DFT results

Calculations on cubic SnCoMnTi (F-43m) with DFT (r2SCAN) yield a density ρ of 7.71 g/cm3. With DFT (r2SCAN), we obtain for VMnFe2 (F-43m) a density ρ of 7.34 g/cm3. Calculations on monoclinic IrInCu2O6 (C2/c) with DFT (r2SCAN) yield a density ρ of 7.51 g/cm3. Calculations on tetragonal LaSr (P4/nmm) with DFT (r2SCAN) yield a density ρ of 4.02 g/cm3. With r2SCAN+U, we obtain for NaNiZr2F11 (C2/m) a density ρ of 3.72 g/cm3. With r2SCAN+rVV10, we obtain for monoclinic BiMo2O10 (P21/m) a density ρ of 5.10 g/cm3. Calculations on U2PN2 (P-3m1) with DFT (r2SCAN) yield a density ρ of 10.8 g/cm3. Calculations on tetragonal Al2Fe9V (P4/mmm) with DFT (r2SCAN) (remark: elastically unstable) yield a density ρ of 6.97 g/cm3. Calculations on tetragonal RuNiLaBaO6 (I-4) with r2SCAN+U yield a density ρ of 7.02 g/cm3. Calculations on tetragonal AlGaCu2Sr (P4/nmm) with DFT (r2SCAN) yield a density ρ of 5.43 g/cm3. Calculations on Mg3InGa12 (P4/mmm) with DFT (r2SCAN) yield a density ρ of 5.78 g/cm3. With DFT (r2SCAN), we obtain for monoclinic YNbP2O12S (Cc) a density ρ of 2.95 g/cm3. With DFT (r2SCAN), we obtain for CeSF (P4/nmm) a density ρ of 5.72 g/cm3. As measured, CeSF (P4/nmm) has a density of 5.678 g/cm³ (tetragonal PbFCl type, X-ray density). Calculations on tetragonal Zn3Au4Cu (I4/mmm) with DFT (r2SCAN) yield a density ρ of 14.2 g/cm3. With DFT (r2SCAN), we obtain for BaIrPdIn2 (P4/nmm) a density ρ of 9.16 g/cm3. Calculations on RhAgIn2 (P4/mmm) with DFT (r2SCAN) (remark: elastically unstable) yield a density ρ of 10.1 g/cm3. Calculations on monoclinic Ta10NiBa4O30 (C2) with r2SCAN+U yield a density ρ of 7.95 g/cm3. Calculations on monoclinic CdC6O4Cl2·3H2O (C2/c) with r2SCAN+rVV10 yield a density ρ of 2.59 g/cm3. Calculations on monoclinic BiGaSr4 (C2/c) with DFT (r2SCAN) yield a density ρ of 4.32 g/cm3. Calculations on Mg3Rh2Zn (Cmmm) with DFT (r2SCAN) (remark: elastically unstable) yield a density ρ of 6.22 g/cm3. Calculations on orthorhombic In7Ni2Mg3 (Cmmm) with DFT (r2SCAN) yield a density ρ of 6.44 g/cm3. With DFT (r2SCAN), we obtain for hexagonal Zn6ZrY (P-6m2) (remark: elastically unstable) a density ρ of 6.97 g/cm3. With DFT (r2SCAN), we obtain for tetragonal Ga5Rh4Co (P4/mmm) a density ρ of 10.3 g/cm3. With DFT (r2SCAN), we obtain for triclinic CsAsBrF3 (P-1) a density ρ of 3.90 g/cm3.